DFT results

1. reaction Ir(Me-amd)(CO)2* → Ir(CO)2* + Me-amd* on Ir(111) precovered with 7.4 O per nm², 1.61 nm² cell, Me-amd: N,N'-dimethylacetamidinate: harmonic transition-state theory on rev-vdW-DF2 (remark: this method missed its lab check on clean surfaces' barriers; DFT didn't follow the whole path; may be too fast, as any rise to the separated fragments isn't counted) log10 of the forward rate constant in s⁻¹ at 200 °C 3.7, log10 of the forward rate constant in s⁻¹ at 300 °C 5.5, log10 of the forward rate constant in s⁻¹ at 400 °C 6.8, decadic logarithm of the reactive sticking coefficient at 300 °C in the absence of blocking by the layer 0.0
2. Si3N4/GaN system (polar GaN orientations), Ga atom (bonded to 4 N at 1.87 to 1.99 Å; 3.0 Å from the defect's centre; 1.4 Å into the GaN from the interface at the N face (000-1) of GaN) at a Si dangling bond (backed by three N) (charge 0; spin moment 1 μB; 1.0 Å into the amorphous Si3N4 from the interface at the N face (000-1) of GaN) in a stack: HSE06 (remark: one small model of the interface) q_Ga (IAO, ground state) 0.84 e